Calculated properties

Formula; Space group; Functional; Result
monoclinic BaAsH; P2₁/m; PBEsol0+SOC; ΘD (elastic) 228.9 K
tetragonal MgFeNi₂C; P4/mmm; PBEsol+DMFT; "largest local d moment surviving at long times in the paramagnet 0.811 μ_B; highest instantaneous on-site magnetic moment of the d electrons 1.839 μ_B; quasi-particle mass in units of the bare band mass 1.960"